Simulation summary

## Ni3Si in Pm-3m, B migration by the interstitial mechanism, at the highest saddle for diffusion in three dimensions, B next to 4 Ni
r²SCAN results
lower B vibrational frequency ħω normal to the jump path in a rigid host lattice: 71 meV
vibrational quantum of B for the higher of two modes orthogonal to the reaction coordinate (rigid host): 120 meV

## trinickel aluminide in Pm-3m, #221, boron hopping between interstitial positions, highest saddle point along the three-dimensional migration path, B adjacent to 4 Ni and 2 Al
r²SCAN results
remark: run without spin, though r2SCAN would give the crystal moments
lower B vibrational frequency ħω normal to the jump path in a rigid host lattice: 64 meV
vibrational quantum of B for the higher of two modes orthogonal to the reaction coordinate (rigid host): 120 meV

## TaC in Fm-3m, B migration by the interstitial mechanism, at the highest saddle for diffusion in three dimensions, B next to 2 C
r²SCAN results
lower B vibrational frequency ħω normal to the jump path in a rigid host lattice: 123 meV
vibrational quantum of B for the higher of two modes orthogonal to the reaction coordinate (rigid host): 133 meV

## copper in Fm-3m, #225, boron interstitial defect, B at its preferred site, with 6 Cu in its coordination shell
r²SCAN results
smallest ħω of the three localized B modes in a rigid host lattice: 75 meV
B vibrational energy ħω (middle of three modes, frozen host lattice): 75 meV
highest vibrational mode energy ħω of B (host atoms fixed): 75 meV

## rhodium monosilicide in Pnma, #62, boron hopping between interstitial positions, highest saddle point for 3D diffusion, B coordinated by 4 Rh and 3 Si, host Si displaced from lattice sites
r²SCAN results
lower B vibrational frequency ħω normal to the jump path in a rigid host lattice: 52 meV
vibrational quantum of B for the higher of two modes orthogonal to the reaction coordinate (rigid host): 66 meV

## Al3Sc in Pm-3m, B trapped at a vacancy of Al, B next to 4 Al and 4 Sc
r²SCAN results
smallest ħω of the three localized B modes in a rigid host lattice: 27 meV
B vibrational energy ħω (middle of three modes, frozen host lattice): 34 meV
highest vibrational mode energy ħω of B (host atoms fixed): 34 meV